DFT results

## gas-phase dissociative ionization e⁻ + VEt3(OH) → VEt2(OH)⁺ (rearranged) + C2H5 + 2 e⁻
PBE0-D3(BJ)//ωB97X-D3(BJ) results
remark: not checked against measurements
Eth (thermochemical, 0 K): 8.39 eV

## non-centrosymmetric orthorhombic Pca21 ZrO₂ with Se on 6.25% of the anion positions, no applied stress, Zr₃₂O₆₀Se₄ supercell, polarity inversion in 32 f.u. via the lowest-energy unconstrained route found
PBEsol results
remark: not checked against measurements
ferroelectric switching barrier: 25.3 meV per formula unit

## NiCl₂* on Al-terminated Ni₂Al₃(10-11)
rev-vdW-DF2 results
ZPE change on adsorption: 0.02 eV
net atoms-in-molecules (AIM) charge of the adsorbate: -2.85 e
work function change upon adsorption at one adsorbate per 1.21 nm²: 0.64 eV
maximum harmonic vibrational wavenumber of the adsorbate: 265 cm^-1

## monoclinic HfO2 (P21/c), Ta on Hf's site next to interstitial H, charge +1, spin 1/2, about C1 symmetry, nucleus: Hf with 7 O at 2.04 to 2.24 Å, 3.37 Å from the atom with the most spin
PBEsol on HSE06 geometries results
remark: hardly checked against measurements for such a metal; this charge is never the stable one; the isotropic part lacks core polarization
A_iso(¹⁷⁷Hf): 27.4 MHz
¹⁷⁷Hf anisotropic hyperfine parameter b (A∥ = a + 2b): -0.53 MHz

## amorphous InGaZnO_x (In/Ga/Zn molar ratio 2/1/2), Ga atom (bonded to 4 O; 3.81 Å from the defect) at an O vacancy (charge 0; the missing O was bonded to 3 In and 1 Zn; nearest metals In at 1.7 Å, Zn at 1.8 Å, In at 2.1 Å, In at 2.6 Å and Zn at 3.5 Å)
HSE06 on r2SCAN geometries results
remark: such values missed their lab check; a learned potential made the glass
⁷¹Ga C_Q: -17.1 MHz

## sphalerite (zinc(II) sulfide), Al-for-Zn substitution complexed with a H interstitial defect, charge 0, C3v symmetry, local vibrational mode: the highest of 5, mainly a stretch of Al-H
r2SCAN results
remark: the neighbours' giving way would lower it by roughly 3%
1D anharmonic fundamental frequency along this mode: 1618 cm^-1
first overtone ν02 (anharmonic): 3194 cm^-1
anharmonic fundamental ν01 after H → D isotopic substitution: 1168 cm^-1
anharmonic H/D frequency ratio: 1.386
percentage change in wavenumber from harmonic to anharmonic: -2.7 %

## amorphous oxide of In and Ga in the atomic ratio 1:2, O atom (bonded to 3 Ga; 2.86 Å from the defect) at an O vacancy holding one H (charge -1; as H on metal; the missing O was bonded to 3 Ga; nearest metals Ga at 1.9 Å, Ga at 2.2 Å, Ga at 2.5 Å, Ga at 2.5 Å and Ga at 2.9 Å)
HSE06 on r2SCAN geometries results
remark: such values missed their lab check; a learned potential made the glass; metals trap two of the electrons, and in HSE06 such forms are almost never as stable as charge +1; includes a lasting rearrangement of the glass
¹⁷O quadrupole coupling constant (C_Q): 6.66 MHz

## Ti (P63/mmc), dissolved Fe
optB86b-vdW on r2SCAN geometries results
remark: the same calculation in r2SCAN missed its lab check on differences between solutes; this route is in doubt
equilibrium activation enthalpy of vacancy-assisted diffusion, with its most stable site as the zero of energy: 2.71 eV